Computed values

Compound & System & Method & Remark & Result \\
\hline
Br diffusion in bulk fcc Rh & - & r²SCAN & this method missed its lab check & activation energy for migration of the Br–vacancy pair on Rh sites 2.19 eV \\
a-In₂O₃ & O atom (bonded to 4 In; 2.78 Å from the defect) at an O vacancy (charge +2; the missing O was bonded to 4 In; nearest metals In at 2.1 Å, In at 2.3 Å, In at 2.6 Å, In at 2.7 Å and In at 3.3 Å) & r²SCAN & such values missed their lab check; a learned potential made the glass & electric quadrupole coupling constant C_Q of the O-17 nucleus 3.05 MHz; quadrupolar asymmetry 0.28 \\
Ga-Zn-O in the amorphous phase (Ga:Zn at. ratio 2:1) & H atom (of a hydroxyl; nearest O at 0.984 and 1.72 Å; its O has Ga at 1.91 Å (which has 5 O), Zn at 1.93 Å (4 O)) at interstitial H (charge +1; as a hydroxyl; nearest metals Ga at 2.4 Å, Ga at 2.5 Å, Zn at 2.5 Å, Ga at 2.6 Å and Ga at 3.4 Å) & r²SCAN & such values missed their lab check, which had only other elements; a learned potential made the glass; includes a lasting rearrangement of the glass & NQCC C_Q for ²H 0.229 MHz; quadrupolar asymmetry 0.04 \\
amorphous BN (sp²-bonded) containing one interstitial Mo atom & average of the lowest-energy sites of the cells & PBEsol on r2SCAN geometries & not checked against measurements; the glass is a bond-switching model; this method may prefer other sites; the guest binds to a flaw of the glass in some cells; inside a band & (+3/+2) triple donor level above the valence band -1.20 eV \\